Simulation summary

Crystal; Space group; System; Theory; Lowest optical phonon at the zone centre (negative if imaginary) [cm⁻¹]
trigonal Al₂InBAs₄; P3m1, No. 156; -; MACE-MPA-0 (machine-learned potential); 40.86
1T-platinum disulphide; P-3m1, No. 164; +3% biaxial strain in the (10-10) plane; rVV10; 261.4